Formula	Space group	System	Functional	Remark	Surface formation energy [J/m2]	measured
tetragonal LaCuNiGe2	#129	(100) surface plane, 4.2 Å thick film	vdW-DF2	doubtful: it includes the strain energy of another functional's geometry	0.88	-
Al2O3	C2/c	(001) surface, 11.6 Å film	optPBE-vdW	doubtful: it includes the strain energy of another functional's geometry	1.55	Al2O3 (phase not stated): mean surface energy = 0.905 J/m² (face)
orthorhombic La2WN4	#70	(001) surface plane, 6.6 Å thick film	r²SCAN+SOC	doubtful: it includes the strain energy of another functional's geometry	1.02	-
Na3BiO4	P2/c	(110) surface, 8.5 Å film	r²SCAN+D3(BJ)	doubtful: it includes the strain energy of another functional's geometry	1.55	-
orthorhombic LaCo2Ga5	#71	(010) surface plane, 10.2 Å thick film	PET-OMat-S (machine-learned potential)	-	1.03	-
cubic Ti2Rh6B	#225	(111) surface plane, 18.0 Å thick film	GGA-PBEsol	-	2.59	-
monoclinic ZrAg5	#12	(110) surface plane, 11.0 Å thick film	optB88-vdW	doubtful: it includes the strain energy of another functional's geometry	1.49	-
rhombohedral Au3In3Sn	#148	(10-11) surface plane, 13.1 Å thick film	r²SCAN	-	0.48	-
monoclinic Pt2NiCuAl6	#8	(010) surface plane, 6.2 Å thick film	GAM	doubtful: it includes the strain energy of another functional's geometry	1.57	-
monoclinic NbCrTe5	#11	(010) surface plane, 5.7 Å thick film	GGA-PBEsol	-	0.70	-
tetragonal MgHfZrAg	#99	(110) surface plane, 4.5 Å thick film	LDA	doubtful: it includes the strain energy of another functional's geometry	1.59	-
hexagonal disodium peroxide	#194	(11-20) surface plane, 5.5 Å thick film	GGA-PBEsol	-	0.76	-
monoclinic Cs2Cd2SnTe4	#12	(010) surface plane, 7.0 Å thick film	GGA-PBEsol	-	0.35	-
trigonal BeCdHgS3	#156	(11-20) surface plane, 3.9 Å thick film	HSE06	-	0.10	-
orthorhombic Sc2Pt4AlGe	#38	(010) surface plane, 3.5 Å thick film	GGA-PBEsol	-	1.63	-
Nb8Mo	I4/mmm	(100) surface, 9.8 Å film	GGA-PBEsol	-	2.66	-